Computed values

At the SevenNet-0 (machine-learned potential) level, Sc6 Si1 Te5 (C2/m) shows a bulk modulus B of 64 GPa. At the GGA-PBEsol level, Fe3Pt2Ni7 (P-4m2) shows a formation energy of -0.12 eV atom⁻¹. At the HSE03 level, the neutral O_i defect in Cu2 La1 Zn10 (P-1) (26-atom cell) shows an average DOS within approximately ±0.4 eV of the Fermi level of 0.277 states/eV per atom. According to r2SCAN meta-GGA, the neutral V_Rb defect in Mg4 Rb1 Sb3 (P4/mmm) (32-atom cell, from the pure elements) has a defect formation energy of 2.96 eV. According to HSE06+D3(BJ), an ultrathin sheet of I7 Ta3 Te1 (P6_3mc) (2 layers) has a calculated lowest direct bandgap of 0.652 eV. According to GGA-PBEsol, the Ni_Si defect in Sc5 Si3 (P6_3/mcm) (1 in 12) has an average DOS within approximately ±0.4 eV of the Fermi level of 0.779 states/eV per atom. According to optB88-vdW, the (010) surface of Ba3Ge4 (Immm) (12.4 Å film) (remark: doubtful: it includes the strain energy of another functional's geometry) has a γ_surf of 0.84 J m-2. According to HSE06 hybrid DFT, S4 Sn1 V1 (001) (P2_1/c) (6.2 Å film) has a net magnetic moment μ of 0.17 μ_B/atom. At the HSE12 level, the neutral Ag_Pt defect (next to 3 Ag and 9 Pt) in Ag1 Pt3 (C2/m) (36-atom cell) shows an average DOS within approximately ±0.4 eV of the Fermi level of 0.595 states/eV per atom. According to HSE06 hybrid DFT, Ge substituting for Zn in zinc-blende ZnSe (F-43m) (1 in 16) has a substitutional energy of 2.42 eV. According to GGA-PBEsol, BaPtSnGe2 (I4mm) has an average DOS within approximately ±0.4 eV of the Fermi level of 0.353 states/eV per atom. According to PET-OMAD-S (machine-learned potential), Ag5 La1 Zn7 (C2) has a minimum optical phonon frequency ω_min at the Γ point (imaginary modes negative) of -32.74 cm^-1. According to AM05, the Mn_Mg defect in Al1 Mg1 Zr6 (P4/mmm) (1 in 4) has an average DOS within approximately ±0.4 eV of the Fermi level of 1.022 states/eV per atom, a near-E_F spin polarization of -1.08 % and a largest local magnetic moment (spin contribution) of 3.652 Bohr magnetons. According to r2SCAN+D3(BJ), Br6 Cu1 Pd1 (C2/m) has a volume of 27.6 A^3/atom. At the HSE06 hybrid DFT level, the Cr_Ti defect in MgAgAs-type TiPtGe (12.5% Cr) shows a calculated largest energy gap near the Fermi level of 0.723 eV, a calculated highest occupied to lowest unoccupied eigenvalue gap of 0.723 eV, a total spin moment per cell of 2 Bohr magnetons and a largest local magnetic moment (spin contribution) of 3.234 Bohr magnetons. According to HSE06 hybrid DFT, Cu2 Sn3 (P6_3/mmc) (remark: doubtful: it includes the strain energy of another functional's geometry) has a formation energy of 0.04 eV atom⁻¹. At the B3PW91 level, Mn1 O6 Pd2 (P-31m) shows a net magnetic moment μ of 0.33 μ_B/atom. According to GGA-PBEsol, Ag2 As1 Se3 (100) (Imm2) (9.1 Å film) has an ionization potential (IP) of 5.23 eV. At the HSE06 hybrid DFT level, a (001)-oriented film of Pd2 Ti1 (about 9 Å thick) shows a calculated energy gap of 0.00 eV. At the PET-MAD-S 1.6+D3(BJ) (machine-learned potential) level, Ag1 Al1 Hg2 Te4 (I-42m) shows a volume of 32.5 A^3/atom. At the r2SCAN meta-GGA level, Mo1 Nb5 Pt2 (P-4m2) shows a calculated energy gap of 0.00 eV. At the r2SCAN+D3(BJ)-ATM level, the neutral V_La defect (3-fold site) in Ir2 La5 Sb1 (Fmmm) (32-atom cell) shows an average DOS within approximately ±0.4 eV of the Fermi level of 0.861 states/eV per atom. According to GGA-PBEsol, a neutral Rh-on-Li antisite in layered LiRhO2 (R-3m) (28-atom cell) has a total spin moment per cell of 2 Bohr magnetons and a largest local magnetic moment (spin contribution) of 1.036 Bohr magnetons. According to HSE06 hybrid DFT, Cr2 Sc1 Te4 (001) (C2/m) (12.2 Å film) has an average DOS within approximately ±0.2 eV of the Fermi level of 0.214 states/eV per atom, a near-E_F spin polarization of 99.43 % and a largest local magnetic moment (spin contribution) of 3.806 Bohr magnetons.